Simulation summary

| compound | case | method | remark | thermochemical threshold at 0 K [eV] |
|---|---|---|---|---|
| gas-phase ion-pair formation e⁻ + SiF4(PMe3) → SiF3(PMe3)⁺ + F⁻ + e⁻ | - | ωB97M-V//ωB97X-D3(BJ) | not checked against measurements | 8.07 |
| the gas-phase dissociative electron attachment e⁻ + BiOF → BiF + O⁻ | - | PBE0-D3(BJ)//ωB97X-D3(BJ) | not checked against measurements | 2.06 |
| gas-phase dissociative ionization e⁻ + GaHMeCl → GaHMe⁺ + Cl + 2 e⁻ | - | CCSD(T)//ωB97X-D3(BJ) | not checked against measurements | 11.09 |
| the gas-phase dissociative electron attachment e⁻ + ScCl3(SMe2) → ScCl2(SMe2)⁻ + Cl | - | PBE0-D3(BJ)//ωB97X-D3(BJ) | not checked against measurements; a ground state's spin is unsure | 4.71 |
| reaction TaCl4(NC4H8)(g) + e⁻ → TaCl4⁺(g) + NC4H8(g) + 2e⁻ | ligand: pyrrolidino | r²SCAN-D4//ωB97X-D3(BJ) | not checked against measurements | 10.25 |
| electron-impact ion-pair formation from gas-phase MgCl(NCO) giving Mg(NCO)⁺ and Cl⁻ | - | PBE0-D3(BJ)//ωB97X-D3(BJ) | not checked against measurements | 9.00 |
| Ta(NH2)4⁻ formation through loss of neutral NH2 in DEA to gaseous Ta(NH2)5 | - | ωB97M-V//ωB97X-D3(BJ) | not checked against measurements | 3.79 |
| the gas-phase dissociative ionization e⁻ + Pd(allyl) → Pd + allyl⁺ + 2 e⁻ | - | PBE0-D3(BJ)//ωB97X-D3(BJ) | not checked against measurements | 9.87 |
| gas-phase ion-pair formation e⁻ + AlMe(OAc) → AlMe⁺ + OAc⁻ + e⁻ | - | CCSD(T)//ωB97X-D3(BJ) | not checked against measurements | 8.83 |
| the gas-phase ion-pair formation e⁻ + NbO2 → NbO⁺ + O⁻ + e⁻ | - | PBE0-D3(BJ)//ωB97X-D3(BJ) | not checked against measurements | 12.16 |
| the gas-phase dissociative electron attachment e⁻ + GeMe2I2 → GeMe2I⁻ + I | - | r²SCAN-D4//ωB97X-D3(BJ) | not checked against measurements | 0.73 |
| gas-phase dissociative electron attachment e⁻ + AlMe2(NSi2H6) → AlMe2⁻ + NSi2H6 | - | r²SCAN-D4//ωB97X-D3(BJ) | not checked against measurements | 3.95 |
| production of SiH3⁻ plus ZnH by dissociative attachment of a free electron to vapor-phase ZnH(SiH3) | - | CCSD(T)//ωB97X-D3(BJ) | not checked against measurements | 1.62 |
| the gas-phase ion-pair formation e⁻ + SF5Br → SF4Br⁺ (as loosely held pieces) + F⁻ + e⁻ | - | r²SCAN-D4//ωB97X-D3(BJ) | not checked against measurements | 9.87 |
| GaH3⁻ + PH3⁺ ion-pair channel of gas-phase GaH3(PH3) under electron impact | - | ωB97M-V//ωB97X-D3(BJ) | not checked against measurements | 10.02 |
| the gas-phase ion-pair formation e⁻ + MoCpBr → MoCp⁺ + Br⁻ + e⁻ | - | B2GP-PLYP-D3(BJ)//ωB97X-D3(BJ) | not checked against measurements | 7.31 |
| MnI(CO)3⁻ formation through loss of neutral CO in DEA to gaseous MnI(CO)4 | - | PBE0-D3(BJ)//ωB97X-D3(BJ) | not checked against measurements; the double hybrid and the other functionals disagree | -1.02 |
| gas-phase dissociative ionization e⁻ + EtC≡CEt → CH3CH2CCCH2CH2⁺ (rearranged) + H + 2 e⁻ | parent molecule: 3-hexyne | PBE0-D3(BJ)//ωB97X-D3(BJ) | - | 10.63 |
| gas-phase dissociative electron attachment e⁻ + MoCp2F → MoCpF + Cp⁻ | - | B2GP-PLYP-D3(BJ)//ωB97X-D3(BJ) | not checked against measurements | 1.75 |
| the gas-phase ion-pair formation e⁻ + Pt(MeCp)Me3 → Pt(MeCp)Me2⁺ + CH3⁻ + e⁻ | - | PBE0-D3(BJ)//ωB97X-D3(BJ) | not checked against measurements | 8.88 |
| dissociative electron attachment to gas-phase Ni(OH) giving Ni⁻ + OH | - | PBE0-D3(BJ)//ωB97X-D3(BJ) | not checked against measurements; the double hybrid and the other functionals disagree | 2.23 |
| the gas-phase dissociative electron attachment e⁻ + MoCp2(OMe) → MoCp(OMe)⁻ + Cp | - | r²SCAN-D4//ωB97X-D3(BJ) | not checked against measurements | 2.74 |
| gas-phase dissociative electron attachment e⁻ + Sn(NMe2)2 → Sn(NMe2)⁻ + NMe2 | - | r²SCAN-D4//ωB97X-D3(BJ) | not checked against measurements | 1.58 |
| gas-phase DI channel e⁻ + GaCl2(NH2) → 2e⁻ + GaCl(NH2)⁺ + Cl | - | r²SCAN-D4//ωB97X-D3(BJ) | not checked against measurements | 11.87 |
| electron-impact ion-pair formation from gas-phase CF2I giving CF2⁺ and I⁻ | - | r²SCAN-D4//ωB97X-D3(BJ) | not checked against measurements | 9.19 |
| IrOF2 + F⁻ channel of DEA to gaseous IrOF3 | - | r²SCAN-D4//ωB97X-D3(BJ) | not checked against measurements | -0.08 |
| gas-phase dissociative electron attachment e⁻ + IrMeF → IrMe + F⁻ | - | B2GP-PLYP-D3(BJ)//ωB97X-D3(BJ) | not checked against measurements; a ground state's spin is unsure | 0.64 |
| electron-impact ion-pair formation from gas-phase ReH2 giving ReH⁺ and H⁻ | - | ωB97M-V//ωB97X-D3(BJ) | not checked against measurements; a ground state's spin is unsure | 9.33 |
| electron-impact ion-pair formation from gas-phase ZrOI giving ZrI⁺ and O⁻ | - | B2GP-PLYP-D3(BJ)//ωB97X-D3(BJ) | not checked against measurements | 13.00 |
| gas-phase dissociative ionization e⁻ + Rh(Me-amd)(cod) → Rh(Me-amd)⁺ + cod + 2 e⁻ | Me-amd: N,N'-dimethylacetamidinato, cod: 1,5-cyclooctadiene | ωB97M-V//ωB97X-D3(BJ) | not checked against measurements | 9.83 |
| gas-phase ion-pair formation e⁻ + SiMe(NMe2)3 → Si(NMe2)3⁺ + CH3⁻ + e⁻ | - | PBE0-D3(BJ)//ωB97X-D3(BJ) | not checked against measurements | 8.83 |
| Ru(CO)(PF3)⁻ + CO⁺ ion-pair channel of gas-phase Ru(CO)2(PF3) under electron impact | - | PBE0-D3(BJ)//ωB97X-D3(BJ) | not checked against measurements | 14.15 |